Calculated properties

Ti2C [Pn-3m] by r2SCAN -> bulk modulus K 135 GPa